Nb2PdSi2 (P4/mbm), (100) surface, 15.9 Å film | vdW-DF2 | vacuum work function 4.13 eV
Ca3Hf2TaN6 (C2/m), (100) surface, 6.9 Å film | DFT-HSE06 | vacuum work function 1.47 eV
RhPt4Al5(101) surface (P4/m), 8.5 Å thick film | DFT (LDA) | vacuum work function 4.56 eV
TiSe(110) surface (Pnma), 9.0 Å thick film | DFT-r2SCAN | vacuum work function 4.03 eV
HfTa2MoC4(010) surface (C2/m), 4.7 Å thick film | DFT-r2SCAN | vacuum work function 4.03 eV
LaNi2Ga, (10-10) film, about 11 Å thick (on the ordered crystal's own axes), with Lu for the outermost La | DFT-r2SCAN | vacuum work function 3.84 eV
CaMgAuIn(110) surface (C2/m), 8.2 Å thick film | DFT-PBEsol | vacuum work function 3.82 eV
BaAuAl2Ge (I4mm), (100) surface, 8.9 Å film | SOGGA | vacuum work function 3.49 eV
Fe7Co2(0001) surface (P-3m1), 14.6 Å thick film | DFT-r2SCAN | vacuum work function 3.65 eV
CmO2 (Fm-3m), (311) surface, 9.7 Å film | PBEsol+SOC (remark: doubtful) | vacuum work function 4.64 eV
YHfSb(001) surface (P4/nmm), 8.1 Å thick film | DFT (LDA) (remark: doubtful) | vacuum work function 2.11 eV
AgCuO2(010) surface (P21/c), 9.8 Å thick film | r²SCAN+D4+SOC | vacuum work function 5.78 eV
delta-Al3Ni2(11-20) surface, 6.0 Å thick film | DFT (LDA) | vacuum work function 4.88 eV
MgTiIrPt(100) surface (I-4m2), 10.3 Å thick film | r²SCAN+SOC | vacuum work function 4.47 eV
ZrCo2P2 (I4/mmm), (100) surface, 7.3 Å film | DFT (LDA) | vacuum work function 4.46 eV
Zr2MoGe6 (C222), (001) surface, 20.6 Å film | DFT-r2SCAN | vacuum work function 3.51 eV
TaTi2O6 (P42/mnm), (001) surface, 13.4 Å film | DFT-HSE06 | vacuum work function 3.21 eV
MgAg3(0001) surface (P63/mmc), 9.5 Å thick film | AM05 (remark: doubtful) | vacuum work function 4.14 eV
BaMgAu2Zn2 (P-3m1), (10-10) surface, 11.7 Å film | HISS | vacuum work function 3.93 eV
Zr4FeAg(101) surface (P4/mcc), 8.4 Å thick film | DFT-HSE06 | vacuum work function 3.41 eV
ordered Hf0.5Zr0.5Ag, slab model of the (110) surface, approx. thickness 7 Å, Lu instead of the outermost Zr | mBEEF | vacuum work function 4.04 eV
WMnNi2 (I4/mmm), (100) surface, 7.1 Å film | DFT-HSE06 (remark: doubtful) | vacuum work function 4.29 eV
HfTi2MoN4 (P-3m1), (11-20) surface, 7.3 Å film | HISS | vacuum work function 3.37 eV
La3Pt2NiIn3(10-10) surface (P-62m), 13.1 Å thick film | DFT-PBEsol | vacuum work function 2.87 eV
MgNbCo2(110) surface (Fm-3m), 10.6 Å thick film | HISS (remark: doubtful) | vacuum work function 4.41 eV
La3GeS2(001) surface (Immm), 18.8 Å thick film | DFT (LDA) | vacuum work function 2.62 eV
Pd7GaAs2(100) surface (I4/mmm), 7.9 Å thick film | DFT-HSE06 | vacuum work function 4.60 eV
La2Ru2Ga2C, slab model of the (100) surface, film thickness ~13 Å, plane indexed on the ordered lattice, In replacing the outermost Ga atoms | HSE12s+SOC | vacuum work function 3.71 eV
Co2PtNiCu4(11-20) surface (P3m1), 3.8 Å thick film | HISS | vacuum work function 4.35 eV
Mg2HfPt3(10-10) surface (P-3m1), 7.9 Å thick film | DFT-PBEsol | vacuum work function 3.91 eV
ZrTaC, slab model of the (110) surface, film thickness ~9 Å, plane indexed on the ordered lattice, Ge replacing the outermost C atoms | DFT-PBEsol | vacuum work function 3.91 eV
PbS(11-20) surface (P63/mmc), 10.2 Å thick film | DFT (LDA) | vacuum work function 4.49 eV; vs measured: PbS (Fm-3m): work function = 4.8 eV